Calculated properties

Within r²SCAN with HSE06 band edges + a polaron self-interaction correction, indium substituting for aluminum (In(Al)) in rhombohedral perovskite LaAlO3 (optimal growth conditions for doping, In at -0.02 eV and Al at -4.11 eV on a chemical-potential scale where the pure elements are 0) (remark: not checked against measurements) is found to have a defect formation energy ΔHD,q (q = +1, EF = EV) of 0.90 eV.

Within r²SCAN+rVV10 on rev-vdW-DF2 geometries, an ordered monolayer of the carboxylic acid C11H5F17O2 (R-COOH → RCOO* + ½ H2, R = 1H,1H,2H,2H-perfluorodecyl) on clean NiAl(110) (2.47 molecules per square nanometre, with 2 in the computational cell) (remark: not checked against measurements) is found to have a reaction energy per molecule relative to the uncoated surface and gas-phase molecules (negative = favorable) of -2.27 eV and a surface work function prior to functionalisation of 4.85 eV.

polar o-HfO2 co-doped on the cation sublattice with Sc (3.12%) and P (3.12%) (mechanically free, single SQS configuration Hf30ScPO64, uniform polarization flip, spacer layers turn polar and polar layers turn into spacers) was studied in DFT (r2SCAN) (remark: the same calculation in r2SCAN+rVV10 missed its lab check; another path to the same state is lower; real films switch at far lower fields), where its intrinsic coercive field from max. dE/dP along the path, forward switching equals 15.4 MV/cm and its intrinsic coercive field from max. dE/dP along the path, backward switching equals 18.2 MV/cm.

A barium–lithium defect pair (Ba(Hf)–Li(i)) in baddeleyite-type HfO2 (charge 0, spin 1/2, about C1 symmetry, nucleus: O with 1 O at 2.06 Å and 3 Hf at 2.13 to 2.30 Å, with the most spin) was studied in PBEsol on HSE06 geometries (remark: this charge is never the stable one), where its isotropic hyperfine parameter a for ¹⁷O equals -55.2 MHz, its uniaxial hyperfine constant b of the oxygen-17 nucleus (A∥ = a + 2b) equals -83.7 MHz, its ¹⁷O nuclear quadrupole coupling e²Qq/h equals -7.02 MHz and its Voronoi atomic spin population ρ equals 0.520 electrons.

A C atom (in C4H10N; bonded to 2 H, N and C; one of 2 alike) of reacted Ta(NtBu)(NEt2)3 (split into C12H29N3Ta (on Si and Ti) and C4H10N (on Si and Ti)) on clean C54 TiSi2(001) surface (adsorbed at an areal density of 0.64/nm²) was studied in RPBE ΔSCF on r²SCAN+rVV10 geometries (remark: not checked against measurements; the thin slab distorts; the surface is metastable, as it has a lower form; other products may be lower), where its core-level C 1s binding-energy shift (relative to C bonded to 2 H, N and C in gaseous Ta(NtBu)(NEt2)3, a mean over 6 such atoms, after adding the adsorbate-free surface's work function) equals -1.36 eV.

Interstitial Ag in rutile MgF2 [P42/mnm] was studied in hybrid DFT (HSE06) (remark: a lower state may be missing; less sure for a partly filled d or f shell; the host's gap may be too narrow; the guest may have taken a host atom's site; this method missed its lab check), where its (+2/+1) double donor level above the valence band equals 2.17 eV, its (+2/+1) double donor level below the conduction band equals 7.29 eV, its (+1/-1) transition level above the valence band equals 7.39 eV and its (+1/-1) transition level below the conduction band equals 2.08 eV.

A fluorine–oxygen defect pair (F(i)–O(i)) in zinc-blende SiGe (an ordered alloy, charge 0, spin 1/2, about Cs symmetry, nucleus: Si with 4 Ge at 2.39 to 2.40 Å, 5.95 Å from the atom with the most spin) was studied in r²SCAN on HSE06 geometries (remark: this charge is never the stable one; sensitive to the k-mesh; the isotropic part lacks core polarization), where its Fermi-contact hyperfine coupling a for silicon-29 equals -18.8 MHz and its anisotropic ²⁹Si hyperfine constant b (A∥ = a + 2b) equals -2.40 MHz.

Tantalum substituting for aluminum (Ta(Al)) in alpha-Al2O3 (net magnetization 0 μB (q = +2), 1 μB (q = +1)) was studied in DFT (r2SCAN), where its generalized coordinate change ΔQ, charge states +2/+1 equals 1.22 amu^½ Å and its largest atomic displacement between the +2 and +1 charge states equals 0.11 Å.